Calculated properties

Task: estimate the MS0 result for Cu2AgPd3 (P-3m1, #164).
Answer: density of states within about 0.2 eV of the Fermi energy 0.500 states/eV per atom

Q: What does r2SCAN+SOC give for MnP-type WP (Pnma) (+2% biaxial strain in the (010) plane)?
A: The density of states within about 0.2 eV of the Fermi energy is 0.425 states/eV per atom, the energy relative to the unstrained structure is 17.04 meV atom⁻¹ and the average in-plane stress (σxx + σyy)/2 (tensile > 0) is 9.215 GPa.